Calculated properties

gaseous As(NH2)⁺, doublet, cation of: amidoarsenic
functional: ωB97X-D3(BJ)
As-N distance: 1.719 Å